Simulation summary

CrNb11N6 (Cm) / r²SCAN / volume: 13.2 Å3/atom
In2GeSe2 (P-3m1) / r²SCAN+rVV10 / computed band gap: 0.56 eV
AlOsO4 (I41md) / r²SCAN / magnetization M: 0.00 μ_B/atom
Nb3Fe10Ga7 (Immm), double counting: fixed, bands: r2scan, kelvin: 600 / r²SCAN+DMFT at 600 K with a fixed double counting, paramagnetic / computed paramagnetic-phase band gap from dynamical mean-field theory: 0.0 eV / maximum persistent local moment μ_loc (one Cartesian component, paramagnetic DMFT): 0.61 μB / largest DMFT instantaneous local moment m_inst along the spin quantisation axis: 1.85 μB
KSrMnRuO6 (F-43m) / r²SCAN / computed band gap: 0.00 eV
C3S2 (carbon subsulfide) (Cmce) / diffusion Monte Carlo on cohesion (with LDA's fixed nodes) / diffusion Monte Carlo cohesive energy: 5.05 eV per atom
SrZnGa2S5 (P1) / r²SCAN / theoretical density: 3.57 g cm⁻³ / energy above the lowest-energy combination of other phases: 68 meV per atom
ZrSn2O4 (I4/mmm), scheme: MBD-FI, parts: layers / HSE06+MBD-FI (on r²SCAN+rVV10's structures) / HSE06 exfoliation energy per unit area with many-body dispersion (MBD-FI): 40.1 meV/Å^2